Calculated properties

Calculations on Ba5Bi2OTe (P4/mmm) with DFT-PBEsol yield a lowest zone-center optical phonon frequency (negative if imaginary) of -63.95 cm⁻¹.
Calculations on calcium lanthanum tin oxide (CaLa<sub>2</sub>SnO<sub>6</sub>) (R3) with DFT-r2SCAN yield a c<sub>13</sub> of 70.82 GPa, a c<sub>33</sub> of 95.97 GPa, a c<sub>44</sub> of 60.37 GPa, a VRH Poisson's ratio of 0.282, a longitudinal wave speed c<sub>L</sub> in a polycrystal of 5.410 km/s and a v<sub>t</sub> (polycrystal) of 2.982 km/s.
Calculations on RbBrF<sub>6</sub> (R-3m) with DFT-r2SCAN yield an a of 7.761 angstrom, a unit-cell edge length c of 7.574 angstrom, a ρ of 3.522 g/cm3 and an average distance from each atom to its closest neighbor of 2.016 angstrom.
With DFT-HSE06, we obtain for HfTiNb6 (Cmmm) a calculated energy gap of 0.00 eV.